We ran LAK on rhombohedral ScTaP2 [R-3m, #166] and found that its average DOS within approximately ±0.2 eV of the Fermi level is 0.353 states/eV per atom and its mean magnitude of the group velocity on the Fermi surface is 5.592 10⁵ m/s.

We ran r2SCAN on orthorhombic WHfTaC3 [Imm2, #44] and found that its average DOS within approximately ±0.2 eV of the Fermi level is 0.324 states/eV per atom, its ħω_p (directional average) is 6.415 eV and its directionally averaged resistivity–mean free path product is 9.082 10⁻¹⁶ Ω m².